DFT results

* Cu dissolved interstitially in amorphous silicon nitride SiN:H with 20% H, charge state +1, averaged over cells: HSE06 on r²SCAN geometries (remark: not checked against measurements; the glass is a bond-switching model; the guest binds to a flaw of the glass in some cells) energy barrier to migrate 10 Å from the most stable site 1.36 eV
* an extra K atom in borophosphosilicate glass with three B and two P to 14 Si, charge +1, mean over cells: r²SCAN+rVV10 on r²SCAN geometries (remark: not checked against measurements; the glass is a bond-switching model) energy barrier to migrate 10 Å from the most stable site 1.97 eV
* added Cu atom in a-TeO2, charge state 0, averaged over cells: DD-PBE0 on r²SCAN geometries (remark: not checked against measurements; a learned potential made the glass; charge or spin leaves the guest in some cells) energy barrier to migrate 10 Å from the most stable site 1.21 eV
* added Al atom in a-ZnSnO3, charge state +3, averaged over cells: HSE06 on r²SCAN geometries (remark: not checked against measurements; a learned potential made the glass) energy barrier to migrate 10 Å from the most stable site 2.64 eV
* extra Mo atom in organosilicate glass (SiCOH) with one methyl group to three Si, charge state 0, averaged over cells: r²SCAN (remark: not checked against measurements; the glass is a bond-switching model; a saddle is unconfirmed; a lower path may be missing) energy barrier to migrate 10 Å from the most stable site 2.33 eV
* an extra K atom in amorphous WO3, charge +1, mean over cells: r²SCAN (remark: not checked against measurements; a learned potential made the glass) energy barrier to migrate 10 Å from the most stable site 0.67 eV
* an extra K atom in organosilicate glass (SiCOH) with CH2 as a quarter of its bridges, charge +1, mean over cells: DD-PBE0 on r²SCAN geometries (remark: not checked against measurements; the glass is a bond-switching model) energy barrier to migrate 10 Å from the most stable site 1.01 eV
* added Cu atom in a-Ta3N5, charge state +1, averaged over cells: r²SCAN+rVV10 on r²SCAN geometries (remark: not checked against measurements; a learned potential made the glass; a lower path may be missing) energy barrier to migrate 10 Å from the most stable site 1.83 eV
* added Li atom in a-Al2SiO5, charge state +1, averaged over cells: HSE06 on r²SCAN geometries (remark: not checked against measurements; a learned potential made the glass) energy barrier to migrate 10 Å from the most stable site 1.44 eV
* extra copper atom in amorphous SiOₓ where x = 1.5, charge state 0, averaged over cells: HSE06 on r²SCAN geometries (remark: not checked against measurements; the glass is a bond-switching model) energy barrier to migrate 10 Å from the most stable site 1.15 eV
* an extra Zn atom in amorphous SiOₓ with x = 1.5, charge 0, mean over cells: r²SCAN+rVV10 on r²SCAN geometries (remark: not checked against measurements; the glass is a bond-switching model) energy barrier to migrate 10 Å from the most stable site 1.26 eV
* Ir dissolved interstitially in amorphous silicon nitride SiN:H with 20% H, charge state 0, averaged over cells: r²SCAN+rVV10 on r²SCAN geometries (remark: not checked against measurements; the glass is a bond-switching model; may be too low, as a lower state was found) energy barrier to migrate 10 Å from the most stable site 3.50 eV